* YAgIn2 in #123: r²SCAN Fermi-level density of states 0.58 per eV per atom
* Ag2SnF6 in #14: r²SCAN shifted to the HSE06 gap n∞ 1.52, optical permittivity ε_opt 2.31, refractive index n (λ = 589 nm) 1.53, static electronic birefringence 0.004, birefringence at 589 nm 0.004, Abbe value 51
* YIn2Al in #123: r²SCAN elastic tensor component C11 116 GPa, elastic tensor component C12 38.8 GPa, elastic tensor component C13 40.4 GPa, elastic tensor component C33 116 GPa, elastic tensor component C44 36.8 GPa, elastic tensor component C66 37.3 GPa
* YMo6Te8 in #148: r²SCAN+rVV10 occupied Te 5p band center relative to the Fermi level -3.30 eV
* Ca2RhSi3 in #69: r²SCAN resistivity–mean free path product along the worst axis 64.3 ×10⁻¹⁶ Ω m²
* YPdAs2 in I4/mmm: r²SCAN average Y Bader charge 1.77 e, average Pd Bader charge -0.32 e, average As Bader charge -0.72 e
* Ni6GaAl3 in P21/m: r²SCAN principal EFG component Vzz at the Ga site 1.21 ×10²¹ V/m², Ga quadrupolar asymmetry parameter ηQ 0.15, absolute value of eQV_zz/h at the gallium nucleus 5.00 MHz, max. NQR freq. (Ga) 2.51 MHz
* FeU2Se5 in #15: r²SCAN K0 72 GPa